Simulation summary

Ca<sub>2</sub>FeCoB<sub>2</sub> (space group P-4m2) by r2SCAN with spin–orbit coupling => iron orbital moment m<sub>orb</sub> for S ∥ c 0.017 μ_B, orbital moment of Fe for a-axis magnetisation 0.050 μ_B
CrPd<sub>4</sub>Ag (space group Pmmm) by r2SCAN with spin–orbit coupling => orbital moment of Cr for a-axis magnetisation 0.032 μ_B, orbital moment μ<sub>L</sub> of Cr for b-axis magnetisation 0.011 μ_B
tetragonal AuMn₂MgN (space group P4/mmm, no. 123) by r2SCAN with spin–orbit coupling => manganese orbital moment m<sub>orb</sub> for S ∥ c -0.002 μ_B
V<sub>3</sub>Ru<sub>2</sub>Pt<sub>3</sub> (space group Immm) by r2SCAN with spin–orbit coupling => Ru orbital moment for magnetization along [1 0.08 0] 0.002 μ_B, ruthenium orbital moment m<sub>orb</sub> for S ∥ c 0.001 μ_B
Y2Co2Sn (space group Cmmm) by r2SCAN with spin–orbit coupling => orbital moment of Sn for a-axis magnetisation -0.003 μ_B, tin orbital moment m<sub>orb</sub> for S ∥ c -0.003 μ_B
CrGeOS (space group R3m) by r2SCAN with spin–orbit coupling => Cr orbital moment for magnetization along [1 0.50 −0.01] -0.023 μ_B
Sr<sub>2</sub>FeSbO<sub>6</sub> (space group P-1) by r2SCAN with spin–orbit coupling => Fe orbital moment for magnetization along [−0.04 −0.84 1] 0.015 μ_B, Fe orbital moment for magnetization along [−0.10 1 0.88] 0.015 μ_B
MnGe6Se8 (space group R-3) by r2SCAN with spin–orbit coupling => manganese orbital moment m<sub>orb</sub> for S ∥ c 0.028 μ_B, orbital moment of Mn for a-axis magnetisation 0.029 μ_B
NbCoRhZn (space group F-43m) by r2SCAN with spin–orbit coupling => rhodium orbital moment m<sub>orb</sub> for S ∥ c 0.016 μ_B, orbital moment of Rh for a-axis magnetisation 0.008 μ_B
Ac<sub>3</sub>Al<sub>2</sub>CrO<sub>9</sub> (space group P-3m1) by r2SCAN with spin–orbit coupling => chromium orbital moment m<sub>orb</sub> for S ∥ c -0.021 μ_B
Ni<sub>9</sub>IrGa<sub>2</sub> (space group P4/mmm) by r2SCAN with spin–orbit coupling => iridium orbital moment m<sub>orb</sub> for S ∥ c 0.119 μ_B, orbital moment of Ir for a-axis magnetisation 0.165 μ_B
YHfCo2 (space group P4/mmm) by r2SCAN with spin–orbit coupling => hafnium orbital moment m<sub>orb</sub> for S ∥ c -0.028 μ_B, orbital moment of Y for a-axis magnetisation -0.013 μ_B, orbital moment of Hf for a-axis magnetisation -0.022 μ_B
Y<sub>2</sub>MgFe<sub>2</sub> (space group Cmmm) by r2SCAN with spin–orbit coupling => yttrium orbital moment m<sub>orb</sub> for S ∥ c -0.005 μ_B, iron orbital moment m<sub>orb</sub> for S ∥ c 0.051 μ_B, orbital moment of Y for a-axis magnetisation -0.007 μ_B, orbital moment of Fe for a-axis magnetisation 0.054 μ_B
MnBe12 (space group I4/mmm) by r2SCAN with spin–orbit coupling => manganese orbital moment m<sub>orb</sub> for S ∥ c 0.010 μ_B, orbital moment of Mn for a-axis magnetisation 0.015 μ_B
L12 Mn3Rh (space group Pm-3m) by r2SCAN with spin–orbit coupling => manganese orbital moment m<sub>orb</sub> for S ∥ c 0.013 μ_B, orbital moment of Mn for a-axis magnetisation 0.013 μ_B, orbital moment of Rh for a-axis magnetisation 0.010 μ_B
Li<sub>4</sub>CrOsO<sub>6</sub> (space group C2) by r2SCAN with spin–orbit coupling => Cr orbital moment for magnetization along [104] -0.022 μ_B, Os orbital moment for magnetization along [104] -0.078 μ_B, orbital moment μ<sub>L</sub> of Os for b-axis magnetisation -0.067 μ_B
Fe6Co (space group C2/m) by r2SCAN with spin–orbit coupling => Co orbital moment for magnetization along [1 0 0.62] 0.066 μ_B
WMnCo<sub>2</sub> (space group P4/mmm) by r2SCAN with spin–orbit coupling => tungsten orbital moment m<sub>orb</sub> for S ∥ c -0.127 μ_B, orbital moment of W for a-axis magnetisation -0.089 μ_B, orbital moment of Mn for a-axis magnetisation 0.011 μ_B
Ba5Ru2O9Cl2 (space group P63/mmc) by r2SCAN with spin–orbit coupling => ruthenium orbital moment m<sub>orb</sub> for S ∥ c -0.016 μ_B, orbital moment of Ru for a-axis magnetisation -0.014 μ_B
Cr2MnZn (space group P4mm) by r2SCAN with spin–orbit coupling => manganese orbital moment m<sub>orb</sub> for S ∥ c 0.008 μ_B, orbital moment of Mn for a-axis magnetisation 0.008 μ_B
Cs<sub>2</sub>MgMnCl<sub>6</sub> (space group Fm-3m) by r2SCAN with spin–orbit coupling => manganese orbital moment m<sub>orb</sub> for S ∥ c 0.005 μ_B, orbital moment of Mn for a-axis magnetisation 0.005 μ_B
MgFe2Rh3 (space group P4/mmm) by r2SCAN with spin–orbit coupling => orbital moment of Fe for a-axis magnetisation 0.059 μ_B
FeNi6Pd2 (space group C2/m) by r2SCAN with spin–orbit coupling => Fe orbital moment for magnetization along [1 0 0.83] 0.056 μ_B, Pd orbital moment for magnetization along [1 0 0.83] 0.025 μ_B, orbital moment μ<sub>L</sub> of Fe for b-axis magnetisation 0.054 μ_B, orbital moment μ<sub>L</sub> of Pd for b-axis magnetisation 0.027 μ_B
LuFeC<sub>2</sub> (space group Amm2) by r2SCAN with spin–orbit coupling => orbital moment of Lu for a-axis magnetisation -0.009 μ_B, orbital moment of Fe for a-axis magnetisation 0.043 μ_B, lutetium orbital moment m<sub>orb</sub> for S ∥ c -0.011 μ_B